{"formula": "aluminium nitride", "case": "O_{N}–Ti_{Al} complex, charge -1, spin 3/2, about C1 symmetry, nucleus: Al with 1 O at 1.80 Å and 3 N at 1.86 to 1.88 Å, 3.21 Å from the atom with the most spin", "xc": "HSE06", "remark": "the isotropic part lacks core polarization", "a_iso(²⁷Al) [MHz]": 8.31, "axial part b of the aluminum-27 hyperfine interaction (A∥ = A_iso + 2b) [MHz]": 0.57}
{"formula": "alpha-Al2O3", "sg": "R-3c", "case": "Mg on Al's site next to N on O's site, charge -1, spin 1/2, about C1 symmetry, nucleus: Al with 1 N at 1.88 Å and 5 O at 1.88 to 1.97 Å, 1.88 Å from the atom with the most spin", "xc": "HSE06", "remark": "the isotropic part lacks core polarization", "a_iso(²⁷Al) [MHz]": -26.3, "axial part b of the aluminum-27 hyperfine interaction (A∥ = A_iso + 2b) [MHz]": 1.47}